Compound, Case, Functional, Remark, Result
bare W(110), "reaction SiH2(NEt2)2 → SiH(NEt2)2* + H* (SiH2(NEt2)2 = bis(diethylamino)silane) at a full inhibitor layer of aniline (bound by aniline → C6H6N* + ½ H2; 2.7 per nm²), less one molecule per cell,, 1.48 nm² cell, gas at 10 Pa", transition-state theory on rev-vdW-DF2//r2SCAN+rVV10, not checked against measurements; an unconfirmed saddle; with estimated vibrations, log10 of the reverse rate constant in s⁻¹ at 250 °C 12.6; log10 of the fraction of impinging molecules that react at 250 °C 0.0
amorphous HfO₂ with 6.7 OH/nm², "reaction Hf(NMe2)4 → HfC8H24N4(H)* (in which the surface's O-H bond parts, with what it took from the surface in brackets; Hf(NMe2)4 = tetrakis(dimethylamido)hafnium) at a full inhibitor layer of pinacolborane (bound by HBpin + H* → BC6H12O2* + H2; 3.3 per nm²), 1.19 nm² cell", r2SCAN+rVV10, one patch of a glass that a learned potential made, "d_TS(N–H), reacting atoms 1.30 angstrom; d_TS(O–H), reacting atoms 1.34 angstrom"
amorphous-like RuO₂ layer on Ru(0001) with 3.8 surface OH per nm² (modelling Ru's native oxide), "reaction O-H* + HfCp(OMe)3 → O-Hf(OMe)3* + CpH (HfCp(OMe)3 = (cyclopentadienyl)trimethoxohafnium), 1.57 nm² cell", optB88-vdW//r2SCAN+rVV10, r2SCAN+rVV10 missed its lab check on barriers; its electronic state is in doubt; one patch of a glass that a learned potential made, apparent activation energy relative to the separated reactants -1.00 eV
"Si(100)-(2×1), with one H on each dimer atom, carrying the product of Mo(PhEt)2 → Mo(PhEt)* + PhEt (with further changes of bonds)", "reaction MoH2(PhEt)* + H2 → MoH3(PhEt·H)*, 1.18 nm² cell", HSE06-D3(BJ)//r2SCAN+rVV10, not checked against measurements; a lower path may exist; the precursor's own reaction is doubtful, activation barrier relative to the adsorbed state 1.52 eV; apparent activation energy relative to the separated reactants 1.41 eV
amorphous SiO₂ with 4.1 OH/nm², "(cyclopentadienyl)tris(dimethylamido)hafnium adsorbed on a full inhibitor layer of (dimethylamino)dimethyl(octyl)silane (bound by SiMe2(nOct)(NMe2) + H* → SiC10H23* + C2H7N; 2.8 per nm²), less one molecule per cell,, 1.45 nm² cell", transition-state theory on optB88-vdW//r2SCAN+rVV10, not checked against measurements; a better pose may have been missed; one patch of a glass that a learned potential made; the reference layer relaxed to a lower form; the slab has a lower form; with estimated vibrations, Arrhenius desorption activation energy of the intact molecule at 250 °C 1.11 eV; log10(k_des/s⁻¹) for molecular desorption at 150 °C 5.9; log10(k_des/s⁻¹) for molecular desorption at 250 °C 8.5; log10(k_des/s⁻¹) for molecular desorption at 350 °C 10.2
bare (100) face of TiN, "reaction Ru(tmm)(CO)3 → Ru(tmm)(CO)2* + CO* (Ru(tmm)(CO)3 = tricarbonyl(trimethylenemethane)ruthenium) at a full inhibitor layer of isopropanol (bound by iPrOH → C3H7O* + ½ H2; 5.0 per nm²), less one molecule per cell,, 1.78 nm² cell, gas at 10 Pa", transition-state theory on optB88-vdW//r2SCAN+rVV10, "not checked against measurements; from a constrained structure, not a true saddle; the top may be a constrained point on the way into the layer; with estimated vibrations", log10 of the reverse rate constant in s⁻¹ at 250 °C 7.3
"Cu2O(100) with 5.6 bridging OH per nm² (a model of copper's native oxide), carrying the product of O-H* + Ru(dmpd)2 → O-Ru(dmpd)* + Hdmpd", "reaction Ru(dmpd)* + H2 → RuH* + Hdmpd, 1.43 nm² cell, gas at 10 Pa", transition-state theory on rev-vdW-DF2//r2SCAN+rVV10, not checked against measurements; a spin crossing wasn't calculated; the precursor's own reaction is doubtful; the reference surface relaxed to a lower form, log10 of the reverse rate constant in s⁻¹ at 250 °C 11.7
clean Cu(111) surface, "reaction [C5H4N]* + HfCp2Me2 → Me* + [C5H4N]Hf(C5H5)2Me* (HfCp2Me2 = bis(cyclopentadienyl)dimethylhafnium) at a full inhibitor layer of pyridine (bound by pyridine → C5H4N* + ½ H2; 4.7 per nm²), less one molecule per cell,, 1.48 nm² cell, gas at 10 Pa", transition-state theory on optB88-vdW//r2SCAN+rVV10, "not checked against measurements; an unconfirmed saddle; the product can fall back, so it assumes a further step that takes 1 s; with estimated vibrations", "lg(r_net / s⁻¹) per site, competing pathways excluded, T = 150 °C -25.2; lg(r_net / s⁻¹) per site, competing pathways excluded, T = 250 °C -23.2; lg(r_net / s⁻¹) per site, competing pathways excluded, T = 350 °C -21.7"
clean Ru(0001) surface, "tetrakis(dimethylamido)hafnium adsorbed on a full inhibitor layer of p-toluidine (bound by toluidine → C7H8N* + ½ H2; 1.9 per nm²), less one molecule per cell,, 1.57 nm² cell, gas at 10 Pa", transition-state theory on optB88-vdW//r2SCAN+rVV10, not checked against measurements; with estimated vibrations, "common logarithm of the fraction of sites occupied by the intact molecule at equilibrium at 250 °C, disregarding reactions -0.4"
amorphous Al₂O₃ with 7.2 OH/nm², "reaction O-H* + ZnEt2 → O-ZnEt* + C2H6 (ZnEt2 = diethylzinc) at a full inhibitor layer of (dimethylamino)trimethylsilane (bound by SiMe3(NMe2) + H* → SiC3H9* + C2H7N; 2.7 per nm²), 1.11 nm² cell, gas at 10 Pa", transition-state theory on r2SCAN+rVV10, not checked against measurements; one patch of a glass that a learned potential made; the slab has a lower form; with estimated vibrations, "lg(r_net / s⁻¹) per site, competing pathways excluded, T = 150 °C 0.1; lg(r_net / s⁻¹) per site, competing pathways excluded, T = 250 °C -0.1; lg(r_net / s⁻¹) per site, competing pathways excluded, T = 350 °C -0.2"
"hydroxylated monoclinic ZrO2(-111), with 4.5 bridging OH per nm², carrying the product of O-H* + MoO2(acac)2 → O-MoO2(acac)* + Hacac", "reaction MoO2(acac)* + H2 → (MoO2(acac)·H2)* (with its H-H bond parted), 1.33 nm² cell, gas at 10 Pa", transition-state theory on rev-vdW-DF2//r2SCAN+rVV10, not checked against measurements; a lower path may exist; with estimated vibrations, "log k (base 10, k in s⁻¹) for the surface reaction from the adsorbed state at 250 °C -6.1"
"TiN(111), with a full layer of NH in the places of the next N versus amorphous SiO2 with 4.1 OH per nm²", "initial uptake of Mo(CO)6 with no inhibitor, precursor at 10 Pa", transition-state theory on rev-vdW-DF2//r2SCAN+rVV10 (no better than guessing on published processes), "this method missed its lab check on sticking probabilities; first steps on ideal surfaces, not a film's selectivity; one patch of a glass that a learned potential made; the slab has a lower form; this approach missed its lab check on selectivity; uptake on NH-covered TiN may be too low", log10 of the adsorption rate ratio NH-covered TiN/SiO₂ at 150 °C -3.2; log10 of the adsorption rate ratio NH-covered TiN/SiO₂ at 250 °C -2.3; log10 of the adsorption rate ratio NH-covered TiN/SiO₂ at 350 °C -1.7